Simulation summary

At the r2SCAN level, a Σ = 5 (310) boundary in tungsten containing sulfur in interstitial void 1 shows a grain boundary excess volume of 0.793 Å and a specific resistance of 2.213 fΩ m².
According to r2SCAN, a Σ = 11 (113) grain boundary in copper modeled in a 3-fold cell with an interstitial carbon impurity at site 1 has a grain boundary excess volume of 0.234 Å and a specific resistance of 0.4452 fΩ m².
At the PET-MAD (a learned potential, grain ang: 20, relaxed ang: 15) level, a Σ5(310) grain boundary in Cu shows a grain boundary excess volume of 0.307 Å.
According to r2SCAN, a Σ13(510) GB in Mo has a grain boundary excess volume of 0.236 Å and a specific resistance of 0.5757 fΩ m².